DFT results

When monoclinic Cd2AuGaSe2S2 (#8) is calculated with hybrid DFT (HSE06), the computed band gap is 0.7 eV.